Simulation summary

Formula  System  Theory  Remark  +1/0 trap level above the Si0.75Ge0.25 valence band edge [eV]
SiO2 on strained Si0.75Ge0.25(110), lattice-matched in-plane to Si  Si dangling bond (backed by three Si, a centre of the Pb family) near the interface, 0.8 Å into the Si0.75Ge0.25 from interface 2  DFT-HSE06  one site in one model; one charge is only metastable; this method failed its lab check on Si and SiC  -0.04